Simulation summary

formula & symmetry & system & functional & remark & result \\
\hline
K$_{4}$W$_{2}$OCl$_{10}$ & I4/mmm, #139 & neutral vacant K site (VK) (10-fold site), simulation box of 34 atoms & r2SCAN+SOC & - & D(E) averaged from about 0.4 eV below to about 0.4 eV above E$_{F}$ 0.521 states/eV per atom \\
Rb$_{2}$LiCdF$_{6}$ & Fm$\bar{3}$m, #225 & neutral F self-interstitial ($\mathrm{F_{i}}$), simulation box of 40 atoms & DFT-LDA & doubtful: the average over energy may be far from the value at the Fermi level itself, and can even change the other way & D(E) averaged from about 0.4 eV below to about 0.4 eV above E$_{F}$ 0.589 states/eV per atom \\
ZrNbW$_{4}$ & F$\bar{4}$3m, #216 & Sc at the Zr position (ScZr), 1 out of 4 & DFT (PBEsol) & - & D(E) averaged from about 0.4 eV below to about 0.4 eV above E$_{F}$ 0.525 states/eV per atom \\
VPt$_{3}$Te$_{8}$ & P$\bar{3}$m1, #164 & - & r2SCAN+D3(BJ) & - & D(E) averaged from about 0.4 eV below to about 0.4 eV above E$_{F}$ 0.471 states/eV per atom; spin polarisation of the electronic states near the Fermi level 41.50 %; maximum site-projected spin moment 2.129 μB \\
Sc$_{5}$Si$_{3}$ & P6$_{3}$/mcm, #193 & Y at the Sc position (YSc) (15-fold site), 1 out of 30 & OFR2 & - & D(E) averaged from about 0.4 eV below to about 0.4 eV above E$_{F}$ 0.647 states/eV per atom \\
Mg$_{6}$YTi & P4/mmm, #123 & neutral vacant Ti site (VTi), simulation box of 32 atoms & HSE06 hybrid DFT & - & D(E) averaged from about 0.4 eV below to about 0.4 eV above E$_{F}$ 0.443 states/eV per atom; spin polarisation of the electronic states near the Fermi level -13.38 %; total spin magnetic moment of the cell 8.646 μB; maximum site-projected spin moment 1.970 μB \\
Mn$_{3}$TeO$_{8}$ & P2, #3 & neutral vacant O site (VO) (site 4 of 4), simulation box of 24 atoms & r2SCAN+rVV10 & doubtful: the cell's symmetry or starting geometry may have kept it from a lower structure & D(E) averaged from about 0.4 eV below to about 0.4 eV above E$_{F}$ 0.188 states/eV per atom; spin polarisation of the electronic states near the Fermi level 66.66 %; total spin magnetic moment of the cell 20.01 μB; maximum site-projected spin moment 3.442 μB \\
Ba$_{3}$Pt$_{7}$Cu$_{2}$ & R$\bar{3}$m, #166 & - & r2SCAN+SOC & - & D(E) averaged from about 0.4 eV below to about 0.4 eV above E$_{F}$ 0.426 states/eV per atom \\
CaLaAl$_{2}$Si$_{2}$ & P$\bar{3}$m1, #164 & - & vdW-DF-cx & - & D(E) averaged from about 0.4 eV below to about 0.4 eV above E$_{F}$ 0.429 states/eV per atom \\
Ti$_{5}$Se$_{8}$ & C2/m, #12 & neutral vacant Ti site (VTi) (site 2 of 3), simulation box of 26 atoms & HSE06 hybrid DFT & - & D(E) averaged from about 0.4 eV below to about 0.4 eV above E$_{F}$ 0.258 states/eV per atom \\
CaMnAsH & P4/nmm & neutral Ca vacancy, 32-atom cell & r2SCAN meta-GGA & - & D(E) averaged from about 0.4 eV below to about 0.4 eV above E$_{F}$ 0.401 states/eV per atom; spin polarisation of the electronic states near the Fermi level -4.52 %; total spin magnetic moment of the cell 33.58 μB; maximum site-projected spin moment 4.109 μB \\
Zr$_{8}$C$_{4}$N & R$\bar{3}$m, #166 & - & HISS & doubtful: the average over energy may be far from the value at the Fermi level itself, and can even change the other way & D(E) averaged from about 0.4 eV below to about 0.4 eV above E$_{F}$ 0.257 states/eV per atom \\